Computed values

| Formula | Space group | Case | Functional | Result |
|---|---|---|---|---|
| Hf1 S1 Te1 | P2/m | - | r2SCAN+rVV10 | ρ 6.94 g/cm3; energy above the convex hull of competing phases 8 meV atom⁻¹; cohesive energy (E_coh) 5.48 eV/atom; density of states at the Fermi energy 0.06 per eV per atom |
| Ga1 O4 Sb1 | Cmmm | temperature: 300 | Boltzmann equation in the hybrid HSE06 | average lattice thermal conductivity at 300 K from the Boltzmann transport equation (HSE06) 33.16 W/(m·K); HSE06 lattice thermal conductivity along the least conductive direction at 300 K 17.8 W/(m·K); ratio of largest to smallest principal lattice thermal conductivity at 300 K from the phonon Boltzmann equation at the HSE06 level 2.50; mean frequency-normalised phonon linewidth at 300 K from HSE06 Boltzmann transport 0.95 %; κ_C/(κ_P + κ_C) at 300 K (phonon BTE, HSE06) 0.78 % |
| K2 Se5 | C2/m | - | r2SCAN meta-GGA | elastic shear modulus 11 GPa; Young's modulus of elasticity 30 GPa |
| Hf2ZrN4 | Cmcm | - | HSE06 hybrid DFT | average volume per atom 11.9 Å3/atom |
| Rb2Mn3Te4 | Ibam | - | r2SCAN+rVV10 | elastic shear modulus 12 GPa; Young's modulus of elasticity 31 GPa |
| B1 Cu1 F5 | P21/c | - | r2SCAN meta-GGA | bulk modulus B 16 GPa |
| (100) Al1 La1 O1 surface | P4/nmm | - | r2SCAN meta-GGA | surface energy γ 0.26 J m-2 |
| Ca5Ge2N6 | C2/m | - | r2SCAN meta-GGA | calculated E_g^dir 2.74 eV |
| C4 N1 Nb2 Ta3 | C2/m | - | r2SCAN meta-GGA | net magnetic moment μ 0.00 μB/atom |
| Ac2 O7 Si2 | P-1 | temperature: 300 | Boltzmann equation in PET-MAD, on a structure that the potential relaxed and DFT didn't | Tr(κ_L)/3 at 300 K (BTE, ML interatomic potential) 1.19 W/(m·K); κ_L along the highest-κ_L direction (BTE, MLIP, 300 K) 1.35 W/(m·K); lattice contribution to the thermal conductivity at 300 K, minimized over direction (Boltzmann equation, ML interatomic potential) 0.97 W/(m·K); ratio of largest to smallest principal lattice thermal conductivity at 300 K from the phonon Boltzmann equation with a machine-learnt potential 1.39; mean phonon thermal conductivity κ_ph at 300 K for isotopically pure material (Boltzmann transport, machine-learned force field) 1.20 W/(m·K); avg. phonon linewidth/frequency (300 K, BTE, ML potential) 2.70 % |
| ordered AsTe0.5S0.5 | Imm2 | - | HSE06 hybrid DFT | calculated bandgap energy 0.00 eV |
| K1 O12 Pb4 V3 | P63 | temperature: 300 | Boltzmann equation in PET-MAD, on a structure that the potential relaxed and DFT didn't | avg. phonon linewidth/frequency (300 K, BTE, ML potential) 14.69 % |